Relaxed structures from a DFT study of a free-standing 0.58 nm diameter [110] nanowire of Nb3Al (Pm-3n); 11 atoms per repeat

They can include metastable forms, forms that only their symmetry keeps from distorting, and reference structures, such as a clean host or a free molecule. Many lattices were held, and may come from another functional.

A wire (3 Al and 8 Nb atoms), relaxed in PBEsol:
11
Lattice="7.3608 0 0 0 16.4 0 0 -8.2 14.2028" pbc="T F F"
Nb 5.435 4.495 5.129
Al 0.066 2.887 6.031
Nb 2.742 4.036 6.322
Al 4 6.448 6.272
Nb 4.852 2.292 6.367
Nb 0.552 5.557 6.366
Nb 5.759 4.76 7.684
Nb 2.519 5.665 8.332
Nb 6.204 2.141 8.407
Nb 0.989 3.645 8.407
Al 3.741 3.174 8.797

A wire (3 Al and 8 Nb atoms), relaxed in PBEsol:
11
Lattice="7.3608 0 0 0 16.4 0 0 -8.2 14.2028" pbc="T F F"
Nb 5.442 4.487 5.125
Al 0.065 2.875 6.035
Nb 2.733 4.067 6.312
Nb 0.498 5.552 6.344
Al 4.079 6.446 6.319
Nb 4.837 2.298 6.359
Nb 5.774 4.736 7.71
Nb 2.481 5.683 8.312
Nb 6.18 2.126 8.402
Nb 0.989 3.638 8.403
Al 3.727 3.191 8.795

A wire (3 Al and 8 Nb atoms), relaxed in r2SCAN:
11
Lattice="7.3608 0 0 0 16.4 0 0 -8.2 14.2028" pbc="T F F"
Nb 5.462 4.448 5.078
Al 0.063 2.874 6.066
Nb 4.817 2.278 6.324
Nb 2.716 4.137 6.298
Nb 0.388 5.584 6.314
Al 4.251 6.444 6.363
Nb 5.791 4.683 7.768
Nb 2.475 5.737 8.274
Nb 6.128 2.076 8.402
Nb 1.012 3.628 8.421
Al 3.701 3.212 8.808

A wire (3 Al and 8 Nb atoms, net moment 1 μB), relaxed in r2SCAN:
11
Lattice="7.3608 0 0 0 16.4 0 0 -8.2 14.2028" pbc="T F F"
Nb 5.453 4.437 5.067
Al 0.059 2.875 6.071
Nb 4.812 2.278 6.32
Nb 2.712 4.14 6.294
Nb 0.388 5.587 6.314
Al 4.255 6.438 6.369
Nb 5.793 4.68 7.765
Nb 2.488 5.748 8.286
Nb 6.128 2.072 8.399
Nb 1.014 3.637 8.422
Al 3.703 3.208 8.81
